{"formula": "cuprite (copper(I) oxide)", "case": "Pt on the Cu site", "xc": "HSE06", "ZPL position for hole capture by a center of charge -1 [eV]": 1.16, "reorganisation energy λ for hole capture by a centre of charge -1 [eV]": 0.07, "photoluminescence peak energy for radiative recombination of a valence-band hole with the defect in charge state -1 [eV]": 1.09, "free-to-bound emission linewidth at room temperature (hole capture in charge state -1) [eV]": 0.15}
{"formula": "CH3NH2(a) → CH2NH2(a) + H(a) on the Si-terminated (111) face of TiSi2, Strukturbericht C54", "xc": "rev-vdW-DF2", "remark": "this method missed its lab check; the barrier may be too low, as DFT didn't follow the whole path", "forward activation barrier from the adsorbed reactant [eV]": 1.35, "saddle-point energy with respect to the gaseous reactant [eV]": 0.49}
{"formula": "niobium trialuminide", "sg": "I4/mmm", "case": "migration of a lattice Al atom into a neighboring V_Al site, migration path within the Al 4d sublattice of the D022 lattice, length 2.71 Å, fractional vector [-0.5, 0.5, 0]", "xc": "r2SCAN + a wind-force scattering model", "remark": "this method missed its lab check; the scattering model may not suit this case; may be far off, as the crystal has few carriers; its sign is often wrong in transition metals", "electromigration wind-force coefficient K, Z*_wind × ρ, with j parallel to the jump vector (negative = force in the direction of electron flow) [micro-ohm cm]": -123}
{"formula": "bare GaAs(001)-c(4×4) (β structure)", "case": "reaction H2(g) → H* + H* (dissociative adsorption) at the two atoms of one dimer (bare As and bare As), site: central dimer of a block, cell area: 1.28 nm²", "xc": "r2SCAN+rVV10", "remark": "other bonds change too", "ΔE_ZPE of the product state, referenced to the separated reactants [eV]": 0.12}
{"formula": "substitutional B at a site 4.4 Å below the Ru(10-11) surface", "xc": "r2SCAN+rVV10 on rescaled rev-vdW-DF2 geometries", "remark": "the same calculation in rev-vdW-DF2 missed its lab check on pure metals", "ΔE for host + BH3(g) → host with B in place of one Ru + 3/2 H2(g) + Ru(s) [eV]": 0.97}
{"formula": "Si(100)-(2×1), with one NH2 and one H on each dimer, and every NH2 on the same side of the row", "case": "reaction N-H* + SiMe3(NMe2) → N-SiMe3* + HNMe2 (SiMe3(NMe2) = (dimethylamino)trimethylsilane), 1.18 nm² cell, gas at 10 Pa", "xc": "transition-state theory on HSE06-D3(BJ)//r2SCAN+rVV10", "remark": "not checked against measurements", "Arrhenius activation energy for desorption of the gaseous product at 250 °C [eV]": 0.33, "log10(k_des/s⁻¹) of the gaseous product at 250 °C": 12.5}
{"formula": "the reaction CH3CH2NHCH3* → CH3CHNHCH3* + H* on Ni-terminated δ-Ni2Si(100) (axes b < a < c)", "xc": "harmonic transition-state theory on r2SCAN+rVV10//rev-vdW-DF2", "remark": "the same calculation in rev-vdW-DF2 missed its lab check on barriers", "log10 of the forward rate coefficient in s⁻¹ at 200 °C": 2.5, "log10 of the forward rate coefficient in s⁻¹ at 300 °C": 4.4, "log10 of the forward rate coefficient in s⁻¹ at 400 °C": 5.7, "log10 of the backward rate constant in site⁻¹ s⁻¹ at 300 °C and unit coverages": 7.7, "log10 of the reactive sticking coefficient at 300 °C": 0.0}
{"formula": "wurtzite ZnO", "sg": "P63mc", "case": "Cu on Zn's site next to F on O's site, charge 0, atom: Zn with 3 O at 1.93 to 1.94 Å and 1 F at 2.08 Å, 2.1 Å from the defect", "xc": "r2SCAN", "ground-state Bader charge of Zn [e]": 1.29, "shift in the QTAIM atomic charge of Zn from its value in the defect-free crystal [e]": 0.02}
{"formula": "gas-phase dissociative ionization e⁻ + MgMeCl → MgMe⁺ + Cl + 2 e⁻", "xc": "PBE0-D3(BJ)//ωB97X-D3(BJ)", "remark": "not checked against measurements", "0 K thermochemical threshold energy [eV]": 11.46}
{"formula": "bixbyite indium(III) oxide", "case": "Si–N defect pair (Si_In–N_O), charge +1, spin 1/2, on the In site with 6 O at a mean 2.19 Å, about C1 symmetry, nucleus: In with 1 N at 2.12 Å and 4 O at 2.17 to 2.22 Å, 2.12 Å from the atom with the most spin", "xc": "r2SCAN on HSE06 geometries", "remark": "this charge is never the stable one; the sign means little, as η is near 1", "¹¹⁵In nuclear quadrupole coupling constant [MHz]": 290}
{"formula": "HF adsorbed on bare TiN(111), ending in Ti", "case": "coverage 1.08 per nm², intact", "xc": "r2SCAN+rVV10", "remark": "this method missed its lab check; the slab's magnetism is unchecked; the slab's magnetism is probably much exaggerated; at best metastable, as a reacted form is lower in r2SCAN+rVV10", "energy of adsorption, negative when adsorption is favorable [eV]": -0.56}
{"formula": "clean W(110) vs. amorphous SiO2 with 4.1 OH/nm²", "case": "initial uptake of bis(cyclopentadienyl)dimethylhafnium after the inhibitor trimethoxy(propyl)silane (100 Pa; a full layer wherever it stays), precursor partial pressure 10 Pa", "xc": "transition-state theory on r2SCAN+rVV10 (no better than guessing on published processes)", "remark": "this method missed its lab check on sticking probabilities; first steps on ideal surfaces, not a film's selectivity; one patch of a glass that a learned potential made; the limits are for a further step that takes 1 s or no time; the slab has a lower form; this approach missed its lab check on selectivity", "lower limit of log10 of the uptake-rate ratio W(110)/SiO2 at 150 °C": -18.2, "upper limit of log10 of the uptake rate on W(110) over that on SiO2 at 150 °C": -13.6}